Calculated properties

## association complex formed by Sc(C2H5)Br2 and Zn(C2H5)2 in the gas phase before they exchange ligands to yield Sc(C2H5)2Br and Zn(C2H5)Br, in the singlet electronic state
r2SCAN-D4//ωB97X-D3(BJ) results
remark: not checked against measurements
H − H(separated reactants) at 298 K: -128.8 kJ mol⁻¹

## phosphorus occupying one selenium site in a single layer of 2H-WSe2 in vacuum with both in-plane lattice constants expanded by 2%
rev-vdW-DF2 results
remark: such values missed their lab check
(+1/0) defect level above the top of the valence band: -0.36 eV
(+1/0) defect level below the bottom of the conduction band: 1.73 eV
defect level ε(+1/0) with respect to the vacuum level: -5.76 eV
(0/-1) defect level above the top of the valence band: 0.51 eV
(0/-1) defect level below the bottom of the conduction band: 0.86 eV
defect level ε(0/-1) with respect to the vacuum level: -4.90 eV